Computed values

CoAl2O4 (111) [Fd-3m]/MgTiO3 (01-12) [R-3] stack / r²SCAN+rVV10 / work per unit area to separate the interface into two free surfaces 1.62 J/m^2 / minimum distance across the interface d_min 1.77 angstrom / potential step due to the interface dipole 2.18 eV
Cs2TeCl6 (111) [Fm-3m]/Bi2Te2S (0001) [R-3m] stack / r²SCAN+rVV10 / work per unit area to separate the interface into two free surfaces 0.197 J/m^2 / minimum distance across the interface d_min 3.77 angstrom / potential step due to the interface dipole -0.180 eV
HfTe3 (001) [P21/m]/La (0001) [P63/mmc] stack / r²SCAN+rVV10 / work per unit area to separate the interface into two free surfaces 2.09 J/m^2 / minimum distance across the interface d_min 3.21 angstrom / Φ(HfTe3) − Φ(La) 1.48 eV
Ag (111) [Fm-3m]/Mg3Nb6O11 (0001) [P-3m1] stack / r²SCAN+rVV10 (remark: this method failed a lab check: work of separation) / work per unit area to separate the interface into two free surfaces 1.28 J/m^2